Formula	Symmetry	Functional	net magnetic moment μ [μB per atom]
trigonal Bi4As2S3	P-3m1	r2SCAN+rVV10	0.0